First-principles data

Crystal  Space group  Theory  Volume [Å³ per atom]
Y3Te2S  C2/m  r²SCAN+rVV10  26
zircon-type O<sub>8</sub>PbThV<sub>2</sub>  I-4m2  r²SCAN  15
CNZr<sub>4</sub>  Imma  r²SCAN  17
Mg<sub>3</sub>MnTe<sub>4</sub>  P-4m2  r²SCAN+rVV10  33
AgBa<sub>6</sub>Na<sub>23</sub>  Fm-3m  r²SCAN  43
CaIn<sub>2</sub>Sb<sub>2</sub>  P6<sub>3</sub>/mmc  r²SCAN+rVV10  32
Al<sub>2</sub>Cs<sub>2</sub>O<sub>5</sub>  Cm  r²SCAN+rVV10  17
Fe5Si  P-3m1  r²SCAN+rVV10  11